Compound & Symmetry & Theory & Remark & Calculated band gap [eV] \\
\hline
La4YTe5 & I4/mmm, No. 139 & r²SCAN+rVV10 & - & 0.00 \\
Cd3NpO6 & R-3 & HSE06 & - & 3.73 \\
K2NbOF5 & I4, No. 79 & HSE06 & - & 6.62 \\
Tb2AuAl6Si4 & R-3m, No. 166 & r2SCAN & 4f levels left out & 0.00 \\
Ag3RhF6 & P21/c, No. 14 & HSE06 & - & 3.02 \\
Y6CO5 & C2/m, No. 12 & HSE06 & - & 0.00 \\
C6H11I3N2 & P-1, No. 2 & HSE06 & - & 2.28 \\
CaAgNiF6 & C2/c & HSE06 & - & 1.88 \\
Ti4HgCdN2 & P-6m2, No. 187 & r2SCAN & - & 0.00 \\
YFeGe2O7 & C2/m, No. 12 & HSE06 & - & 4.17 \\
KLiScBr5 & C2/c & r²SCAN+rVV10 & - & 3.33 \\
Cu5Co19O32 & Cm, No. 8 & HSE06 & - & 2.34 \\